First-principles data

When a sheet of Sb4SeTe5 in C2/m (2 layers) is calculated with r2SCAN+D3(BJ), the ionisation energy is 4.86 eV. When the (110) surface of B2 RhAl in Pm-3m (12.7 Å film) is calculated with DFT-PBE, the work function is 4.87 eV.